rhombohedral Hf₃Zr₄VN₈ (hafnium zirconium vanadium nitride) (space group R3̄m, rhombohedral), neutral missing nitrogen atom (next to 3 Hf and 3 Zr), 32-atom cell by HSE12 => total spin moment per cell 3.81 μB, maximum site-projected spin moment 2.185 μB
cubic UO₂ (uranium oxide) (space group Fm3̄m, cubic), chlorine substituting for oxygen, 1 in 16 by DFT-PBEsol => total spin moment per cell 17 μB, maximum site-projected spin moment 1.683 μB